| Crystal | Symmetry | Case | Functional | Remark | Result |
|---|---|---|---|---|---|
| triclinic copper(II) tungstate | No. 2 | Sc substituting for W, 1 out of 4 | r²SCAN+D3(BJ) | not the ground state | calculated gap between filled and empty levels 0.418 eV |
| Ba2P7Br | No. 11 | neutral P vacancy (site 5 of 5), supercell size: 40 atoms | DFT-HSE06 | - | calculated gap between filled and empty levels 0.812 eV; net spin moment of the cell 1 μB; largest spin moment on one atom 0.179 μB |
| ordered TiPtGe0.25Si0.75 | No. 160 | neutral Ti vacancy (site 1 of 4), supercell size: 36 atoms | BEEF-vdW | - | calculated gap between filled and empty levels 0.000 eV |
| Sn3Ge8Si | No. 25 | neutral Sn vacancy (next to 2 Si and 2 Sn), supercell size: 24 atoms | LAK | - | calculated gap between filled and empty levels 0.000 eV |
| SnCdK2S4 | No. 5 | I substituting for S (site 2 of 2), 25% I doping | mTASK | - | calculated gap between filled and empty levels 1.083 eV |
| antiperovskite SnCa3O | - | - | r²SCAN+D3(BJ)-ATM | - | calculated gap between filled and empty levels 0.117 eV |
| epsilon-cobalt monosilicide | - | Al substituting for Co, 3.12% Al doping | r²SCAN+rVV10 | - | calculated gap between filled and empty levels 0.000 eV |
| NpNa4O5 | No. 87 | - | DFT-r2SCAN | - | calculated gap between filled and empty levels 1.893 eV |
| HfTiSSe3 | - | V substituting for Ti in a sheet, 1 in 6 | r²SCAN+D3(BJ)-ATM | doubtful: the moment doesn't fit the electron count, so bands are partly filled on this k-mesh | calculated gap between filled and empty levels 0.000 eV |
| β′-MoO3 | P21/c | Cd substituting for Mo (4-fold site), 1 in 8 | DFT-HSE06 | - | calculated gap between filled and empty levels 0.773 eV; net spin moment of the cell 4 μB; largest spin moment on one atom 1.161 μB |
| cinnabar-type HgSe | P3221 | Ir substituting for Hg, 1 in 12 | MS1 | - | calculated gap between filled and empty levels 0.000 eV |
| zinc-blende indium(III) nitride | - | Ag substituting for In, 1 out of 16 | DFT-HSE06 | doubtful: the k-mesh, or the interpolation on it, may be too coarse | calculated gap between filled and empty levels 0.000 eV |
| ordered Pb2SnS1.5Te1.5 | No. 156 | Ga substituting for Sn (next to 3 S and 3 Te), 1 out of 6 | r²SCAN+rVV10 | doubtful: the moment doesn't fit the electron count, so bands are partly filled on this k-mesh | calculated gap between filled and empty levels 0.000 eV |
| MnKRb2F6 | No. 87 | neutral F vacancy (4-fold site), supercell size: 30 atoms | r²SCAN+rVV10 | - | calculated gap between filled and empty levels 0.138 eV |
| Ac3O4I | P4/mmm | neutral I vacancy, 32-atom cell | DFT-HSE06 | - | calculated gap between filled and empty levels 0.000 eV |
| ordered Sn0.3125Ge0.25Si0.4375 | No. 6 | Al substituting for Ge (site 2 of 4), 25% Al doping | DFT-HSE06 | - | calculated gap between filled and empty levels 0.000 eV |
| 2H-CuYO2 | No. 194 | Br substituting for O, 1 out of 16 | GW (G₀W₀@r²SCAN) | - | calculated gap between filled and empty levels 1.180 eV |
| AlIn2PSb2 | No. 156 | Ga substituting for In (site 3 of 4), 1 out of 16 | DFT-PBEsol | - | calculated gap between filled and empty levels 0.000 eV |
| chalcopyrite zinc tin antimonide | - | - | DFT-r2SCAN | - | calculated gap between filled and empty levels 0.098 eV |
| Ag2CdGeS4 | Pmn21 | Br substituting for S (site 2 of 3), 1 in 16 | DFT (LDA) | - | calculated gap between filled and empty levels 0.000 eV |
| InGa3Al3P7 | R3m | neutral Ga vacancy (site 2 of 3), 42-atom cell | DFT (LDA) | - | calculated gap between filled and empty levels 0.000 eV |
| ordered Ba0.8Ca0.2F2 | No. 87 | neutral Ba vacancy, supercell size: 30 atoms | DD-r²SCANH | - | calculated gap between filled and empty levels 6.768 eV; net spin moment of the cell 2 μB; largest spin moment on one atom 0.528 μB |
| MoHfSb4 | No. 8 | As substituting for Sb (next to 3 Hf and 2 Mo), 1 out of 32 | BEEF-vdW | - | calculated gap between filled and empty levels 0.016 eV |
| In7P2As2Sb3 | No. 8 | Bi substituting for As (site 2 of 2), 1 out of 6 | HSEsol | - | calculated gap between filled and empty levels 0.113 eV |
| carborundum (SiC) | No. 156 | Co substituting for Si (site 4 of 5), 1 out of 20 | DFT-HSE06 | doubtful: the step to a band edge, which was taken from another method's bands, may not hold here | calculated gap between filled and empty levels 0.000 eV |
| Sn2Zn2NAs3 | No. 5 | Ge substituting for As (site 1 of 2), 1 out of 12 | DFT-HSE06 | - | calculated gap between filled and empty levels 0.101 eV; net spin moment of the cell 1 μB; largest spin moment on one atom 0.255 μB |
| Cu2AuSbS4 | No. 121 | Ni substituting for Au, 1 out of 4 | DFT-HSE06 | - | calculated gap between filled and empty levels 0.000 eV |
| Ga4HgSb4Se | No. 160 | - | DFT (LDA) | - | calculated gap between filled and empty levels 0.000 eV |
| ordered Ge0.75Si0.25 | No. 160 | In substituting for Ge (site 4 of 12), 1 out of 36 | DFT-r2SCAN | - | calculated gap between filled and empty levels 0.000 eV |
| tristrontium diarsenide (Sr3As2) | No. 164 | C substituting for As, 1 out of 12 | B3PW91 | - | calculated gap between filled and empty levels 1.564 eV; net spin moment of the cell 1 μB; largest spin moment on one atom 0.364 μB |
| wurtzite InAs | P63mc | Se substituting for In, 1 in 18 | DFT-PBEsol | doubtful: the moment doesn't fit the electron count, so bands are partly filled on this k-mesh | calculated gap between filled and empty levels 0.000 eV |
| ordered Sn0.4375Ge0.5625 | No. 1 | Al substituting for Ge (site 9 of 9), 1 out of 18 | DFT-HSE06 | - | calculated gap between filled and empty levels 0.000 eV |